Calculated properties

CdZnSe2 [P-4m2], holes by r2SCAN + SOC => S (300 K, doping 1e+18 cm⁻³) 445 uV/K, S (300 K, doping 1e+19 cm⁻³) 266 uV/K, S (300 K, doping 1e+20 cm⁻³) 136 uV/K, S (300 K, doping 1e+21 cm⁻³) 45 uV/K
BiI3-type ferric chloride by r2SCAN+U+rVV10 => minimum iron–chlorine bond distance d_min 2.39 angstrom
Sr2Bi [I4/mmm] by r2SCAN+rVV10 => average phonon frequency of the Sr atoms 92 cm⁻¹, average phonon frequency of the Bi atoms 63 cm⁻¹
TaAg3S4 [P-43m] by r2SCAN+rVV10 and r2SCAN => average ħω_LO 39 meV
TiP2S6 [Fdd2], at 300 K by r²SCAN => median heat-carrier MFP 33 nm, v_median of heat-carrying phonons 2.2 km s⁻¹, median phonon scattering time for heat-carrying modes 16 ps
ordered Ga0.5Al0.5Sb [P-4m2], electrons in the conduction band by HSE06 + SOC => S (900 K, doping 1e+18 cm⁻³) -485 uV/K, S (900 K, doping 1e+19 cm⁻³) -307 uV/K, S (900 K, doping 1e+20 cm⁻³) -163 uV/K
VZr11O24 [P1] by r2SCAN+U => V/N 12 Å³ per atom
La2ScTaO7 [Imma], electrons by r2SCAN + SOC => S (900 K, doping 1e+18 cm⁻³) -736 uV/K, S (900 K, doping 1e+19 cm⁻³) -538 uV/K, S (900 K, doping 1e+20 cm⁻³) -339 uV/K, S (900 K, doping 1e+21 cm⁻³) -143 uV/K